DFT results

Y3Os in Pnma by r2SCAN meta-GGA → Y 4d partial density of states at the Fermi level per eV per Y atom 0.68, Os 5d partial density of states at the Fermi level per eV per Os atom 0.25
Zr8N7 in C2/m by r2SCAN meta-GGA → bandwidth of hyperbolic dispersion 0.00 eV, ⟨ε2^inter⟩ (800–2500 nm) 60
Ni3Pt in I4/mmm by r2SCAN meta-GGA → ⟨ε2^inter⟩ (800–2500 nm) 46
BaMnTcO6 in P312 by HSE06 hybrid DFT → calculated min. direct gap 1.98 eV
NpVF6 in Fm-3m by r2SCAN+U → average electron effective mass 48.00 m₀
Ca6As2PN in P21/c by r2SCAN+rVV10 shifted to the HSE06 gap → refractive index n (λ → ∞) 2.71, high-frequency dielectric constant ε∞ 7.36, real refractive index (589 nm) 3.29, optical anisotropy Δn in the long-wavelength limit 0.068, Δn at 589 nm 0.209, direct absorption onset at α = 1 μm⁻¹ 2.04 eV
CaAg2Sn in Pmmn by r2SCAN meta-GGA → C44 16.3 GPa, C55 32.4 GPa, C66 30.8 GPa
LiAg2Ge in Fm-3m by r2SCAN meta-GGA → CIELAB lightness L* 64, color coordinate a* 10, CIELAB b* -11, CIE 1976 a,b chroma 15